First-principles data

compound, system, functional, result
gaseous InMe(OtBu), name: (tert-butoxo)(methyl)indium, ωB97X-D3(BJ), vibrational zero-point energy 4.368 eV
gaseous FeBr2(CO)⁺, "sextet, cation of: dibromo(carbonyl)iron", ωB97X-D3(BJ), vibrational zero-point energy 0.250 eV; lowest harmonic frequency 31 1/cm; harmonic wavenumber of the highest-frequency mode 2366 1/cm
gaseous VOBr3⁺, "doublet, cation of: tribromooxovanadium", ωB97X-D3(BJ), vibrational zero-point energy 0.182 eV; lowest harmonic frequency 52 1/cm; harmonic wavenumber of the highest-frequency mode 1219 1/cm
gaseous HO2, name: hydroperoxyl radical, ωB97X-D3(BJ), vibrational zero-point energy 0.394 eV
gaseous LaCl2(SH), name: dichloro(sulfanyl)lanthanum, ωB97X-D3(BJ), vibrational zero-point energy 0.280 eV; lowest harmonic frequency 10 1/cm; harmonic wavenumber of the highest-frequency mode 2717 1/cm
gaseous NHSiMe3⁻, "singlet, anion of: trimethylsilylaminyl radical", ωB97X-D3(BJ), vibrational zero-point energy 3.335 eV
gaseous RuFCl, name: chlorofluororuthenium, ωB97X-D3(BJ), vibrational zero-point energy 0.075 eV
gaseous acac⁻, "singlet, anion of: the neutral radical of the acetylacetonato ligand", ωB97X-D3(BJ), vibrational zero-point energy 2.992 eV